Computed values

crystal; symmetry; system; method; result
SrRh2Sn2; I4/mmm; -; WC; DOS within ~0.2 eV of E_F 0.427 states/eV per atom
LaAuSi2; R-3m; cell parameters taken from LaRhSi2; AM05; computed electronic band gap 0.00 eV